Calculated properties

## low-cristobalite SiO2(101) carrying 4.9 single (Q³) SiOH groups per 100 Å², reaction O-H* + In(NMe2)3 → O-In(NMe2)2* + HNMe2 (first ligand exchange), 1.63 nm² supercell
r²SCAN+rVV10 results
pre-reaction HOMO level of the slab relative to E_vac: -8.31 eV
vacuum-aligned lowest empty level of the slab before the surface reaction: -1.59 eV

## amorphous indium gallium zinc oxide with an atomic ratio of In:Ga:Zn = 1:3:6, O atom (bonded to 1 Ga and 2 Zn at 1.84 to 1.97 Å), defect-free, melt-quenched sample 6
LAK on r²SCAN geometries results
remark: such values missed their lab check; a learned potential made the glass
¹⁷O quadrupole coupling constant (C_Q): 4.75 MHz

## OH-terminated amorphous InGaZnO4 (6.9 OH nm⁻²), Zr atom (in C7H12NOZr; bonded to O, N and 5 C, and to 2 O of the surface) of the adsorbed product of the step O-Zr(C5H5)(NMe2)2* + H2O → O-Zr(C5H5)(NMe2)(OH)* + HNMe2 (earlier: ZrCp(NMe2)3 binds at O-H and loses NMe2 as HNMe2), θ = 0.86 nm⁻²
PBEsol ΔSCF on r²SCAN+rVV10 geometries results
remark: its lab check passed, but had no case like this; one small patch, and a learned potential made the glass; the surface is metastable, as it has a lower form; its calibration, in a metal, may not carry over; the product may have lower forms; less sure for a transition metal in a compound
EB(Zr 3d5/2) (adsorbate-free surface E_vac = 0, calibrated to one experimental line): 185.66 eV

## aqueous-phase [Sc(C2O4)2(H2O)3]−, pentagonal bipyramidal, singlet, ligand bound by 4 carboxyl O; ligand, in any protonation state: oxalate
ωB97M-V/SMD//B3LYP-D4 with no outer waters results
WBI_min(Sc–O_carboxyl): 0.38
highest Wiberg bond index for coordination of the ligand's carboxyl oxygen to scandium: 0.45
minimum scandium–water Wiberg bond index: 0.30
largest Sc–water Wiberg bond order: 0.32

## polar orthorhombic hafnium oxide (Pca21, no. 29), C–vacancy complex (CO–VO), charge +1, spin 1/2, on the O site with 4 Hf at a mean 2.18 Å and the O site with 4 Hf at a mean 2.18 Å, about C1 symmetry, nucleus: O with 3 Hf at 2.02 to 2.21 Å, 2.51 Å from the atom with the most spin
DD-PBE0 on HSE06 geometries results
remark: this charge is never the stable one; the electron may be partly the host's own
¹⁷O Fermi contact term: -40.5 MHz
anisotropic part b of the ¹⁷O hyperfine interaction (A∥ = a_iso + 2b): -12.2 MHz
nuclear quadrupole coupling constant of ¹⁷O: 1.96 MHz
spin density integrated over the atom's Voronoi cell: 0.078 electrons

## the reaction HCOOH* + F* → HCOO* + HF* on Rh(111) precovered with 9.9 F per nm², 1.01 nm² cell
optB88-vdW//rev-vdW-DF2 results
remark: not checked against measurements; an adsorbed state may be short-lived
reaction energy at infinite separation of the adsorbed species: -0.74 eV

## a-InGaO (In:Ga = 2:1), O atom (bonded to 4 In; 3.34 Å from the defect) at interstitial H (charge +1; as a hydroxyl; nearest metals In at 2.5 Å, Ga at 2.6 Å, In at 2.6 Å, Ga at 2.8 Å and In at 2.8 Å)
r²SCAN results
remark: such values missed their lab check; a learned potential made the glass
¹⁷O quadrupole coupling constant (C_Q): 2.72 MHz
quadrupolar asymmetry parameter ηQ: 0.18

## the reaction WOF4* → WF4* + O* on Si-terminated tetragonal WSi2(112) precovered with 4.8 CH3 per nm², 1.24 nm² cell
harmonic transition-state theory on rev-vdW-DF2 results
remark: this method missed its lab check on clean surfaces' barriers; the surface itself rearranges; the layer rearranges into a higher form than its reference, and a lower one may exist; a lower path may have been missed; DFT didn't follow the whole path; may be too fast, as any rise to the separated fragments isn't counted
log10 of the forward rate constant in s⁻¹ at 200 °C: -3.7
log10 of the forward rate constant in s⁻¹ at 300 °C: -1.1
log10 of the forward rate constant in s⁻¹ at 400 °C: 0.8
log10 of the reactive sticking coefficient at 300 °C, neglecting site blocking by the layer: -14.1

## β-Ga2O3 (space group C2/m) doped with 1.6×10²¹ cm⁻³ Bi (4.17% substitution on the Ga sublattice), periodic supercell, dopant charge state q = 0, site next to 6 O, undoped r2SCAN cell parameters, site point group m, SOC not included
HSE06 on r²SCAN geometries results
remark: not checked against measurements; the conduction band edge is ill-defined
doping-induced shift of the lowest level of the split conduction band edge: -2.725 eV
spectral weight of the lowest level of the split conduction band edge: 21 %
change in energy on doping of the second-lowest level arising from the conduction band edge splitting: 0.381 eV
CB-edge spectral weight in the 2nd-lowest split level: 77 %

## Mo (Im-3m), cleavage through a sheet of Si on Mo sites in the (100) plane, 2.52 Si per nm² or 1 per 4 primitive cells of the plane, neutral cell, cut between atomic planes 1.58 Å apart
r²SCAN results
remark: r2SCAN probably overstates the clean faces' magnetism
unrelaxed E_sep (opening δ = 0.25 Å): 0.454 J m-2
unrelaxed E_sep (opening δ = 0.45 Å): 1.168 J m-2
unrelaxed E_sep (opening δ = 0.6 Å): 1.774 J m-2
unrelaxed E_sep (opening δ = 0.65 Å): 1.978 J m-2
unrelaxed E_sep (opening δ = 0.9 Å): 2.963 J m-2
unrelaxed E_sep (opening δ = 1.4 Å): 4.542 J m-2

## one Cl atom on isolated single-layer graphene with a 6-atom vacancy of one ring, at its landing spot on the sheet
r²SCAN+rVV10 results
distance d from the membrane midplane: 0.01 angstrom
AIM atomic charge q(Cl): -0.09 e
magnetic moment of Cl inside the projector-augmented-wave sphere: 0.01 μB
nearest-neighbor distance from guest Cl to sheet C: 1.73 angstrom
largest shift in position of a sheet atom: 0.05 angstrom
total spin magnetic moment: 1 μB

## magnesium oxide (MgO), B–Na complex (BMg–NaMg), charge +1, spin 1/2, about C1 symmetry, nucleus: O with 4 Mg at 2.02 to 2.15 Å and 1 Na at 2.27 Å, with the most spin
r²SCAN on HSE06 geometries results
nuclear quadrupole coupling constant of ¹⁷O: -12.2 MHz
spin density integrated over the atom's Voronoi cell: 0.647 electrons

## Al(CH3)2Cl2(a) → Al(CH3)2Cl(a) + Cl(a) on RuAl(110)-Al/Ru
harmonic transition-state theory on RPBE//rev-vdW-DF2 results
remark: no saddle was found on the path; further bonds break past the saddle
log10 of the backward rate constant in site⁻¹ s⁻¹ at 300 °C and unit coverages: 9.7

## gaseous Cu(acac)(C2H4), name: (acetylacetonato)(ethylene)copper
binary-encounter-Bethe (BEB) theory on G0W0 levels//ωB97X-D3(BJ) results
remark: not checked against measurements
Maxwellian EII rate coefficient at kT_e = 2 eV: 7.4e-16 m³/s
Maxwellian EII rate coefficient at kT_e = 3 eV: 5.2e-15 m³/s
Maxwellian EII rate coefficient at kT_e = 5 eV: 3.1e-14 m³/s
Maxwellian EII rate coefficient at kT_e = 10 eV: 1.6e-13 m³/s

## amorphous In2O3 (a-In2O3), O atom (of a hydroxyl; neighbours In at 2.10 Å (which has 6 O), In at 2.27 Å (6 O), In at 2.48 Å (7 O); H at 0.973 Å; 0.97 Å from the defect) at interstitial H (charge +1; as a hydroxyl; nearest metals In at 2.4 Å, In at 2.4 Å, In at 2.5 Å, In at 2.7 Å and In at 3.5 Å), broadening width 1 eV, energies corrected to reproduce the experimental peak in ZnO
LAK with a full core hole on r²SCAN geometries results
remark: not checked against measurements; a learned potential made the glass; the structure isn't a minimum in HSE06
O K-edge absorption cross section at the 1st of 2 peaks: 1.60 Mb
X-ray absorption cross-section σ at the 2nd of 2 O K-edge peaks: 0.87 Mb

## N vacancy near the SiO2/GaN interface, polar faces of GaN, 1.3 Å into the GaN from interface 1, the Ga face, (0001), of GaN against SiO2, at a site bonded to 4 Ga, Fermi level at the VBM of GaN, against N2 molecules
r²SCAN results
remark: one site in one model; the defect moves or rebonds away from this site; includes a wider rearrangement of the stack; a lower state of another sort isn't counted; not converged with the cell's size; not checked against measurements
E^f (q = +3): -1.58 eV

## a-InZnO (In:Zn = 5:1), O atom (bonded to 3 In; 2.98 Å from the defect) at an O vacancy holding two H (charge 0; as two H on metals; the missing O was bonded to 3 In; nearest metals In at 2.0 Å, In at 2.3 Å, In at 2.5 Å, Zn at 2.9 Å and In at 3.4 Å)
r²SCAN results
remark: such values missed their lab check; a learned potential made the glass
¹⁷O quadrupole coupling constant (C_Q): 5.72 MHz
quadrupolar asymmetry parameter ηQ: 0.63

## single Fe adatom at a type-A step edge (square microfacet) of Pt(111)
transition-state theory on r²SCAN+rVV10 with PBEsol's prefactor results
remark: this method missed its lab check on barriers; the slab's magnetism may be an artefact
terrace site-to-site jump frequency per path at 25 °C: 1.3e+09 s⁻¹
terrace site-to-site jump frequency per path at 100 °C: 6.3e+09 s⁻¹
terrace site-to-site jump frequency per path at 250 °C: 3.8e+10 s⁻¹
terrace site-to-site jump frequency per path at 400 °C: 1e+11 s⁻¹

## Sn_4 on bare Ge(100)-p(2×2) featuring buckled surface dimers, no passivation, lowest-energy isomer identified, without surface reaction
HSE06+D3(BJ)//r²SCAN+rVV10 results
remark: the same calculation in r2SCAN+rVV10 missed its lab check; the flat form isn't level
−E_form per atom of the adsorbed cluster, relative to isolated adatoms (positive = stable): 0.39 eV
cohesive energy per atom of the adsorbed cluster, including its bonding to the surface, vs. free atoms (positive = bound): 3.60 eV
fragmentation energy into adsorbed clusters of 2 and 2 atoms: 0.47 eV

## rutile TiO2 (P42/mnm), Al on Ti's site next to interstitial H, charge -1, spin 1/2, about C1 symmetry, nucleus: Ti with 6 O at 1.87 to 2.05 Å, 2.89 Å from the atom with the most spin
r²SCAN on HSE06 geometries results
remark: not checked against measurements
⁴⁷Ti QCC: 17.3 MHz

## silicon (Si), As–Se complex (AsSi–SeSi), charge 0, spin 1/2, about C3v symmetry, nucleus: Si with 4 Si at 2.34 to 2.36 Å, 5.8 Å from the atom with the most spin, mean of 3 alike
HSE results
remark: probably depends on the cell's size; the isotropic part lacks core polarization
²⁹Si A-tensor principal component of least magnitude: -17.7 MHz
median-magnitude eigenvalue of A(²⁹Si): -17.8 MHz
²⁹Si A-tensor eigenvalue of greatest magnitude: -18.9 MHz

## Si dangling bond with three Si back-bonds in the near-interface region of Si(001) covered by HfO2, 0.7 Å into the Si from interface 2, the lower (001) face of Si against HfO2, total charge 0, reaction: Si-H + NH3 → Si-NH2 + H2
HSE results
remark: one path at one site in one model; an end point may not be fully relaxed; the products have a lower arrangement; not checked against measurements
energy change of the reaction (products minus reactants): -0.03 eV

## aqueous cleavage of the In-O bond of In(OH)2(H2O)-OGa(OH)2(H2O) (a cluster model of an oxide of In, Ga, Zn or Sn, such as IGZO or ITO) by H2O2 (keeping its O-O bond), 3 additional explicit H₂O, etchant at 1 mol L⁻¹, path starting with binding of the new group at the metal center
ωB97M-V/C-PCM//B3LYP-D4 results
remark: this method missed its lab check; the change with temperature is unreliable; the metal has fewer neighbors than in many solids, so may react far more easily than its film; the metal may hold too few waters; ωB97M-V's barriers on metals are below measured ones; forms with a further bridge, which can be much lower, were left out
log10 k (Eyring, per bond, k in s⁻¹, 80 °C, 1 M etchant): 7.3

## B1 lead selenide, B interstitial (B_i)
r²SCAN+rVV10 with HSE06 band edges results
remark: a lower state may be missing; spin-orbit coupling matters here, and is left out; this method missed its lab check
charge-state transition level (3+/+) referenced to the VBM: 0.58 eV
charge-state transition level (3+/+) under the CBM: 0.14 eV

## short-circuited Ru(0001)/HfO2(111)/Ru(0001) capacitor with a polar Pca2_1 film, 6 cation planes thick, hcp Ru strained to fit the film, abrupt single-domain model, polarization counted from cubic fluorite, with 1/2 O added and 1/2 H added for each outermost cation at its top interface, polarized toward the top interface
LDA on r²SCAN+rVV10 geometries results
remark: not checked against measurements
out-of-plane internal field E_int in the film (positive if parallel to the polarization): 1.2 MV/cm

## Zn(C2H5)2 + H2O2 → Zn(C2H5)(OOH) + C2H6 (gas-phase protonolysis)
ωB97X-D3(BJ) results
298 K reaction entropy at 1 bar: -2.3 J/(mol K)
ΣZPE(products) − ΣZPE(reactants): 1.4 kJ/mol

## bare AlN(10-10), ordered monolayer of the alcohol C10H5F17O (R-OH → RO* + H*, R = 1H,1H,2H,2H-perfluorodecyl, H* on a surface anion), 2.16 molecules per nm², 1 per cell
rev-vdW-DF2 results
remark: not checked against measurements
grafting energy per molecule from the vapour onto the ungrafted surface (favourable when negative): -3.94 eV
reaction energy per unit area relative to the uncoated surface and gas-phase molecules (negative = favorable): -8.5 eV/nm²

## bare TiN(100), Cl atom (in Cl4W; bonded to W, and to Ti of the surface; one of 4 alike) of the adsorbed product of the step WCl5 → WCl4* + Cl*, coverage 0.86 per nm²
r²SCAN ΔSCF on r²SCAN+rVV10 geometries results
remark: not checked against measurements; may be in another magnetic state; the product may have lower forms
Cl 2p3/2 binding energy shift relative to Cl bonded to H in gas-phase HCl (work function of the adsorbate-free surface added): -5.55 eV
Cl 2p3/2 BE shift, initial-state part (adsorbate-free surface WF added, reference: Cl bonded to H in gas-phase HCl): -1.60 eV
electronic relaxation part of the work-function-corrected chlorine 2p3/2 XPS shift vs. Cl attached to H in HCl vapour (Φ of the adsorbate-free surface added): -3.95 eV

## Al on Ga's site with added F near the interface of amorphous HfO2 on amorphous InGaZnO4, 2.9 Å into the amorphous InGaZnO4 from interface 1
HSE results
remark: one site in one model; shallow levels aren't counted; its depth differs with its charge
stable charge state at the VBM of amorphous InGaZnO4: 1 e
q(EF = E_CBM), a-InGaZnO4: -1 e

## Al3Ni2 (P-3m1, no. 164), cleavage on the (01-12) plane, D5₁₃, cleaved between planes 1.83 Å apart, Ni and Al outermost on both faces
r²SCAN results
remark: not checked against measurements; the indices depend on the axes' setting, which may be turned 180° about c from the usual one
ideal work of separation to form two surfaces relaxed with (1×1) periodicity: 4.09 J m-2
rigid decohesion energy (sum over both surfaces, no relaxation): 4.22 J m-2
ideal cleavage strength (rigid separation): 28.3 GPa
displacement jump at peak traction: 0.6 angstrom
unrelaxed cleavage energy per broken bond: 0.56 eV

## monoclinic (P21/c) ZrO2 with Be on 3.12% of the cation sites and compensating vacancies on 1.56% of the O sites, clamped to the polar phase's (001) plane at 0% biaxial strain, in its own lowest orientation, one quasi-random Zr31BeO63 cell
r²SCAN+rVV10 results
remark: not checked against measurements
energy relative to the polar orthorhombic Pca2_1 film: -38.8 meV per formula unit

## rhombohedral yttrium oxyfluoride, N incorporated on the O sublattice (NO)
HSE results
remark: a charge may not be stable; an unsure finite-size correction; the carriers may be the host's own; the host's gap may be too narrow; not checked against measurements
charge-state transition level (5+/4+) referenced to the VBM: 0.27 eV
charge-state transition level (5+/4+) under the CBM: 6.37 eV